Calculated properties

Task: estimate the HSE06 on r2SCAN geometries result for an O atom (bonded to 1 In, 1 Ga and 1 Zn; 1.69 Å from the defect) at interstitial H (charge +1; as a hydroxyl; nearest metals Zn at 2.4 Å, Ga at 2.5 Å, Ga at 2.5 Å, In at 2.6 Å and In at 3.0 Å) in reduced-density amorphous InGaZnO4 (ρ = 5.53 g cm⁻³) (remark: such values missed their lab check; a learned potential made the glass).
Answer: C_Q (e²qQ/h) of ¹⁷O 6.02 MHz